{"compound": "In4P6N12S", "space_group": "Cm", "system": "electron carriers", "method": "r2SCAN + spin-orbit coupling", "remark": "The undoped crystal's own electrons and holes change the coefficient by 10 μV/K or more up to 10¹⁹ per cm³ at 900 K, and the second set's often at heavier doping and lower temperature too. Those values hang on the gap, and on giving electrons and holes the same relaxation time. r2SCAN usually makes a gap too narrow. HSE06 gives these bands a gap of 1.52 eV", "Seebeck coefficient α for a doping density of 1e+18/cm³ at 900 K [μV K⁻¹]": -333, "Seebeck coefficient α for a doping density of 1e+19/cm³ at 900 K [μV K⁻¹]": -514, "Seebeck coefficient α for a doping density of 1e+20/cm³ at 900 K [μV K⁻¹]": -331, "Seebeck coefficient α for a doping density of 1e+21/cm³ at 900 K [μV K⁻¹]": -148}
{"compound": "Mg2Ga5", "space_group": "I4/mmm", "method": "DFT (r2SCAN)", "superconducting transition temperature for μ* = 0.10 [K]": 0.39, "superconducting transition temperature for μ* = 0.16 [K]": 0.00}